Calculated properties

[transition-state theory on rev-vdW-DF2//r2SCAN+rVV10] clean W(110) surface, reaction SiH2I2 → SiH2I* + I* at a full inhibitor layer of butanethiol (bound by BuSH → C4H9* + S* + ½ H2; 2.7 per nm²), less one molecule per cell,, 1.48 nm² cell, gas at 10 Pa (remark: not checked against measurements; the product can fall back, so it assumes a further step that takes 1 s; with estimated vibrations): log10 of the net rate per site in s⁻¹, ignoring competing reactions (250 °C) = 0.4, log10 of the net rate per site in s⁻¹, ignoring competing reactions (400 °C) = 0.3, log10 of the net rate per site in s⁻¹, ignoring competing reactions (550 °C) = 0.3
[transition-state theory on rev-vdW-DF2//r2SCAN+rVV10] amorphous SiO2 with 4.1 OH per nm², reaction O-H* + CoCp2 → O-Co(C5H5)* + CpH (CoCp2 = bis(cyclopentadienyl)cobalt) at a full inhibitor layer of acetic acid (bound by AcOH + OH* → C2H3O2* + H2O; 3.4 per nm²), 1.45 nm² cell, gas at 10 Pa (remark: not checked against measurements; an unconfirmed saddle; one patch of a glass that a learned potential made; the slab has a lower form; with estimated vibrations): log10 of the net rate per site in s⁻¹, ignoring competing reactions (150 °C) = -12.2, log10 of the net rate per site in s⁻¹, ignoring competing reactions (250 °C) = -10.1, log10 of the net rate per site in s⁻¹, ignoring competing reactions (350 °C) = -8.7
[transition-state theory on optB88-vdW//r2SCAN+rVV10] bare Ru(0001), reaction [C2H5S]* + Ru(tmm)(CO)3 → [C2H5S]Ru(tmm)(CO)2* + CO (Ru(tmm)(CO)3 = tricarbonyl(trimethylenemethane)ruthenium) at a full inhibitor layer of ethanethiol (bound by EtSH → C2H5S* + ½ H2; 6.3 per nm²), less one molecule per cell,, 1.57 nm² cell, gas at 10 Pa (remark: not checked against measurements; from a constrained structure, not a true saddle; other bonds change too; the final products' energy is unknown; the top may be a constrained point on the way into the layer; with estimated vibrations): log10 of the net rate per site in s⁻¹, ignoring competing reactions (150 °C) = -28.8, log10 of the net rate per site in s⁻¹, ignoring competing reactions (250 °C) = -23.5, log10 of the net rate per site in s⁻¹, ignoring competing reactions (350 °C) = -19.9
[transition-state theory on rev-vdW-DF2//r2SCAN+rVV10] a-Si3N4 with 4.3 NH2/nm² and 4.3 NH/nm², reaction Ru(C6H6)(chd) → Ru(C6H6)* + chd (Ru(C6H6)(chd) = (benzene)(1,3-cyclohexadiene)ruthenium) at a full inhibitor layer of acetylacetone (enol) (bound by Hacac + NH2* → C5H7O2* + NH3; 3.4 per nm²), 1.16 nm² cell, gas at 10 Pa (remark: not checked against measurements; a structure isn't fully relaxed; from a constrained structure, not a true saddle; its edge-sharing tetrahedra may be unusually reactive; one patch of a glass that a learned potential made; other bonds change too; the final products' energy is unknown; the slab has a lower form; with estimated vibrations): log10 of the net rate per site in s⁻¹, ignoring competing reactions (150 °C) = -82.3, log10 of the net rate per site in s⁻¹, ignoring competing reactions (250 °C) = -66.7, log10 of the net rate per site in s⁻¹, ignoring competing reactions (350 °C) = -56.1
[transition-state theory on HSE06-D3(BJ)//r2SCAN+rVV10] a-Al2O3 with an OH site density of 7.2 sites/nm², reaction [C6H6N]* + Mo(cht)(CO)3 → [C6H6N]Mo(cht)(CO)2* + CO (Mo(cht)(CO)3 = tricarbonyl(cycloheptatriene)molybdenum) at a full inhibitor layer of aniline (bound by aniline + OH* → C6H6N* + H2O; 4.5 per nm²), less one molecule per cell,, 1.11 nm² cell, gas at 10 Pa (remark: not checked against measurements; a spectator ligand has slipped on or left its metal; from a constrained structure, not a true saddle; one patch of a glass that a learned potential made; the slab has a lower form; with estimated vibrations): log10 of the net rate per site in s⁻¹, ignoring competing reactions (150 °C) = -22.3, log10 of the net rate per site in s⁻¹, ignoring competing reactions (250 °C) = -18.5, log10 of the net rate per site in s⁻¹, ignoring competing reactions (350 °C) = -15.9